rock-salt NbC (space group Fm-3m), +1.2% uniaxial strain along [110] | PBEsol | lowest optical phonon at the zone centre (negative if imaginary) 528.5 cm⁻¹ | electron-phonon coupling constant λ 0.823 | electrons' mean free path at 300 K 3.941 nm [measured: unstrained NbC (Fm-3m): electron–phonon coupling constant 0.72]
NaIn (space group Fd-3m), +2.4% biaxial strain in the (001) plane, other dimensions held | PBEsol | lowest optical phonon at the zone centre (negative if imaginary) 88.95 cm⁻¹ | resistivity from phonons at 300 K (in the basal plane) 30.59 μΩ cm | resistivity from phonons at 300 K (along c) 33.71 μΩ cm | electron-phonon coupling constant λ 0.381 | electrons' mean free path at 300 K 9.558 nm